Calculated properties

| Compound | Symmetry | Theory | Remark | Result | experiment |
|---|---|---|---|---|---|
| La2 Ni1 Se4 | Fmmm | PBEsol | - | largest spin moment on one atom 0.289 μB | - |
| O5 V1 W1 | Cm | HSE06 | - | net moment 0.14 μB per atom | - |
| PdTe (palladium monotelluride) | F-43m | r2SCAN | - | density 7.216 g/cm³; mean distance to the nearest neighbour 2.596 Å; lattice constant a 5.995 Å; shortest distance from Pd to another atom 2.596 Å | PdTe (kotulskite, nickeline type, P63/mmc): density 9.18 g/cm³ |
| CaTiAs2O8 | P-3 | MACE-MPA-0 (machine-learned potential) | doubtful | energy of formation -2.14 eV per atom | - |